Within LDA, KRbMg₃GeP₄ (space group P2, #3) (uniaxial [001] strain of -1.2%) is found to have a theoretical energy band gap of 0.7 eV.